DFT results

PtCdPb (100) (P4/nmm, no. 129), film thickness 14.2 Å by PBE => calculated bandgap energy 0.00 eV
Cu6AsPS8 (Pm) by PBE+D3(BJ) (remark: doubtful: the gap is so narrow that the bands may be crossed or inverted) => calculated bandgap energy 0.06 eV